First-principles data

Compound  Space group  System  Functional  Remark  Result
BaS₆SnTi₂  P4/mmm  -  PBEsol  -  DOS within ~0.2 eV of EF 0.280 states/eV per atom
SbTaS4  Cm  at 3 GPa  LDA  -  DOS within ~0.2 eV of EF 0.295 states/eV per atom
LiAl  P4/mmm  -  PBE  -  DOS within ~0.2 eV of EF 0.259 states/eV per atom; mean carrier speed at the Fermi energy 10.93 10⁵ m/s
AlPtTa₆  Pm3̄  cell parameters taken from Mo₆PtAl  PBEsol  doubtful  DOS within ~0.2 eV of EF 1.197 states/eV per atom
Hg₂P₂Pb  P4̄m2  -  SCAN  -  DOS within ~0.2 eV of EF 0.432 states/eV per atom
Sc4CdSnC2  P-6m2  -  LDA  -  DOS within ~0.2 eV of EF 0.697 states/eV per atom
ThCr2Si2-type As₂BaCo₂  -  -  r2SCAN  -  DOS within ~0.2 eV of EF 0.543 states/eV per atom; spin polarisation near the Fermi level 30.72 %; max. atomic spin moment ms 0.653 μ_B
Mo₂N₄WZr  P2/m  +3% strain along [010], no Poisson relaxation  PBE  -  DOS within ~0.2 eV of EF 0.471 states/eV per atom
LaRu₃Si₂  P6/mmm  (0001) in-plane biaxial strain of -2.4%, no out-of-plane cell relaxation  PBE  -  DOS within ~0.2 eV of EF 0.975 states/eV per atom; strain energy 23.54 meV per atom; direction-averaged in-plane stress σip (positive for tension) -9.719 GPa
Sb₂Ta₃Zr₃  Pmm2  -  PBE  -  DOS within ~0.2 eV of EF 1.178 states/eV per atom
CNZr₃  R3c  (101̄0) in-plane biaxial strain of +2%  PBE  -  DOS within ~0.2 eV of EF 0.744 states/eV per atom; strain energy 11.00 meV per atom; direction-averaged in-plane stress σip (positive for tension) 5.874 GPa
ClCr₂N  P3m1  -  PBEsol  doubtful  DOS within ~0.2 eV of EF 1.071 states/eV per atom; mean carrier speed at the Fermi energy 1.430 10⁵ m/s